DFT results

crystal & space group & system & functional & remark & result \\
\hline
Au$_2$Ca$_5$ & P$\bar{1}$ & - & hybrid DFT (HSE06) & - & electronic DOS in a window of about ±0.4 eV centered on the Fermi energy 0.650 states/eV per atom \\
AlInO$_3$ & Pnma & - & hybrid DFT (HSE06) & - & lattice parameter along the a axis 5.229 Å; unit-cell edge length b 7.388 Å; lattice parameter c 5.042 Å; ρ 6.473 g/cc; average distance from each atom to its closest neighbor 1.954 Å; shortest interatomic distance d$_{min}$ 1.903 Å \\
CeCu2Si2 & I4/mmm & (100) surface, 4.0 Å film & DFT (PBEsol) & - & electronic DOS in a window of about ±0.2 eV centered on the Fermi energy 2.755 states/eV per atom \\
Co3Zn & R-3m & (11-20) surface, 7.5 Å film & HISS & - & calculated energy band gap 0.00 eV \\
Br$_{17}$Ca$_3$Ge$_3$Na$_6$Se & P1 & - & DFT (PBEsol) & - & highest spin moment of any atom 0.209 μ_B \\
Al$_4$AsP$_3$ & P$\bar{4}$m2 & Si$_{Al}$ center (next to 4 P), 1 out of 16 & MACE-MPA-0 (machine-learned potential) & - & substitution energy E$_{sub}$ 1.32 eV \\
Ni$_7$Ta$_6$(10$\bar{1}$1) surface & R$\bar{3}$m & 8.2-Å-thick slab & hybrid DFT (HSE06) & doubtful: it includes the strain energy of another functional's geometry & γ$_{surf}$ 2.90 J/m² \\
BaNiO2 & P3121 & - & hybrid DFT (HSE06) & - & G$_{VRH}$ 35.03 GPa; E$_{Hill}$ 93.17 GPa; second-order elastic constant C$_{11}$ 132.4 GPa; second-order elastic constant C$_{12}$ 71.25 GPa; second-order elastic constant C$_{13}$ 69.83 GPa; second-order elastic constant C$_{33}$ 135.5 GPa \\
indium antimony telluride(10$\bar{1}$0) surface & P$\bar{3}$m1 & 3.7-Å-thick slab & DFT (r2SCAN) & doubtful & electronic DOS in a window of about ±0.2 eV centered on the Fermi energy 0.521 states/eV per atom \\
GaIn$_2$Pt$_5$ & Pbam & - & DFT (PBEsol) & - & atomic volume 16.0 Å3/atom \\
H$_2$Hf$_2$Pd & I4/mmm & - & r²SCAN+SOC & - & electronic DOS in a window of about ±0.2 eV centered on the Fermi energy 0.652 states/eV per atom \\
La2Au6Al & P-3m1 & (11-20) surface, 9.4 Å film & hybrid DFT (HSE06) & - & vacuum work function 4.11 eV \\
NaLiTe & P4/nmm & (100) surface, 6.7 Å film & WC & - & calculated energy band gap 1.70 eV \\
MoS$_3$SeSn & C2/m & - & r²SCAN+rVV10 & - & average layer-to-layer distance 6.027 Å \\
Al$_5$Co$_2$RhRu$_2$ & P1 & Pt$_{Co}$ center (14-fold site), 1 out of 6 & DFT (r2SCAN) & - & electronic DOS in a window of about ±0.4 eV centered on the Fermi energy 0.330 states/eV per atom \\
Ba$_2$O$_9$PbSrZr$_2$ & P$\bar{3}$m1 & - & DFT (r2SCAN) & - & effective mass of electrons 0.65 m0 \\
HoTlS2 & R-3m & (11-20) surface, 4.0 Å film & DFT (r2SCAN) & not the ground state & highest spin moment of any atom 3.954 μ_B \\
Hf2ZrAl & P4/mmm & - & vdW-DF-cx & - & electronic DOS in a window of about ±0.4 eV centered on the Fermi energy 0.805 states/eV per atom \\
Bi$_2$CoSc$_4$Zr$_2$ & Amm2 & - & hybrid DFT (HSE06) & - & calculated energy band gap 0.00 eV \\
Al$_4$CdP$_4$Se & R3m & Al$_{P}^{0}$ center (site 1 of 4), relative to the pure elements, supercell of 40 atoms & r²SCAN+D3(BJ)-ATM & doubtful & formation energy E$_f$ 4.00 eV \\
diyttrium triselenide & C2/c & - & mBEEF & doubtful: it includes the strain energy of another functional's geometry & formation energy -2.10 eV per atom \\
monoclinic C$_5$Nb$_6$ & - & Ta$_{Nb}$ center (site 1 of 2), 1 out of 18 & BEEF-vdW & - & electronic DOS in a window of about ±0.4 eV centered on the Fermi energy 0.355 states/eV per atom \\
Mo$_4$TaTi & Cmmm & - & EAM (force field) & - & atomic volume 16.2 Å3/atom \\
NbPd$_8$Ti$_2$(001) surface & C2/m & 12.0-Å-thick slab & DFT (r2SCAN) & - & average distance from each atom to its closest neighbor 2.615 Å; film thickness measured between the outermost atomic centers 11.21 Å; shortest interatomic distance d$_{min}$ 2.480 Å \\
nickel(II) stannate(10$\bar{1}$1) surface & R$\bar{3}$ & 8.6-Å-thick slab & SOGGA & - & E$_{vac}$ − E$_{VBM}$ 5.94 eV \\
2H-zinc monoselenide & - & Sb$_{Se}$ center, 1 out of 18 & DFT-LDA & doubtful & total magnetization of the cell 0.494 μ_B; highest spin moment of any atom 0.179 μ_B \\
Al$_2$BRh$_6$ & Fm$\bar{3}$m & Sn$_{Al}$ center, 1 out of 8 & MACE-MPA-0 (machine-learned potential) & - & substitution energy E$_{sub}$ 0.48 eV \\
Ag$_9$Cu & Pmmm & - & hybrid DFT (HSE06) & - & electronic DOS in a window of about ±0.2 eV centered on the Fermi energy 0.230 states/eV per atom \\
Y2Au3Al4Sn & C222 & Hg substituting for Al (site 1 of 3), 1 in 12 & DFT (r2SCAN) & - & electronic DOS in a window of about ±0.4 eV centered on the Fermi energy 0.329 states/eV per atom \\
MoTa$_2$W$_4$ & Cm & - & EAM (force field) & - & bulk modulus B 265 GPa \\
PtTa$_5$(110) surface & C2/m & 9.5-Å-thick slab & hybrid DFT (HSE06) & - & calculated energy band gap 0.00 eV \\
As$_4$CaCo$_6$ & P$\bar{6}$m2 & - & r²SCAN+rVV10 & - & electronic DOS in a window of about ±0.4 eV centered on the Fermi energy 0.657 states/eV per atom \\